{"formula": "gas-phase ligand exchange Rh(EtCp)(cod) + AlH3 → RhH(cod) + AlH2(EtCp)", "case": "cod: 1,5-cyclooctadiene", "xc": "PBE0-D3(BJ)//ωB97X-D3(BJ)", "remark": "not checked against measurements", "reaction enthalpy at 298 K [kJ/mol]": 116.3}
{"formula": "the gas-phase ligand exchange MoH2(EtCp)2 + SiH2Cl2 → MoH(EtCp)2Cl + SiH3Cl", "xc": "PBE0-D3(BJ)//ωB97X-D3(BJ)", "remark": "not checked against measurements", "reaction enthalpy at 298 K [kJ/mol]": 29.1}
{"formula": "gas-phase formation of Ta(CH3)3Cl2 and Al(CH3)2Cl from Ta(CH3)2Cl3 and Al(CH3)3 via ligand exchange", "xc": "PBE0-D3(BJ)//ωB97X-D3(BJ)", "remark": "not checked against measurements", "reaction enthalpy at 298 K [kJ/mol]": -17.9}
{"formula": "protonolysis reaction NiCl2(g) + H2O2(g) → Ni(OOH)Cl(g) + HCl(g)", "xc": "r2SCAN-D4//ωB97X-D3(BJ)", "remark": "the same calculation in ωB97M-V missed its lab check on transition metals' reaction enthalpies", "reaction enthalpy at 298 K [kJ/mol]": 28.1}
{"formula": "protonolysis reaction SiH3Br(g) + H2(g) → SiH4(g) + HBr(g)", "xc": "r2SCAN-D4//ωB97X-D3(BJ)", "reaction enthalpy at 298 K [kJ/mol]": 75.6}
{"formula": "gas-phase formation of Ta(C2H5)2F3 and Zn(C2H5)F from Ta(C2H5)F4 and Zn(C2H5)2 via ligand exchange", "xc": "r2SCAN-D4//ωB97X-D3(BJ)", "remark": "not checked against measurements", "reaction enthalpy at 298 K [kJ/mol]": 61.4}
{"formula": "protonolysis reaction NbCl4F(g) + HF(g) → NbCl3F2(g) + HCl(g)", "xc": "PW6B95-D3(BJ)//ωB97X-D3(BJ)", "remark": "the same calculation in ωB97M-V missed its lab check on transition metals' reaction enthalpies", "reaction enthalpy at 298 K [kJ/mol]": -28.1}
{"formula": "protonolysis reaction RhF6(g) + HCOOH(g) → Rh(HCOO)F5(g) + HF(g)", "xc": "CCSD(T)//ωB97X-D3(BJ)", "remark": "the same calculation in ωB97M-V missed its lab check on transition metals' reaction enthalpies; a species has a lower, rearranged form", "reaction enthalpy at 298 K [kJ/mol]": -64.5}